As1 Ga1 P2 Sb2 (Cm), using the In2GaP2As cell parameters / AM05 / D(E) averaged from about 0.4 eV below to about 0.4 eV above EF 0.361 states/eV per atom
S1 Se1 Zr1 (P3m1) / PBE+D3(BJ) / D(E) averaged from about 0.4 eV below to about 0.4 eV above EF 0.272 states/eV per atom
Ag2 H8 Si1 Zn1 (P3m1) / r2SCAN+D3(BJ) / D(E) averaged from about 0.4 eV below to about 0.4 eV above EF 0.130 states/eV per atom
N6 W5 Zr1 (P-31m), -0.5% axial strain in the [1-100] direction / PW91 / D(E) averaged from about 0.4 eV below to about 0.4 eV above EF 0.435 states/eV per atom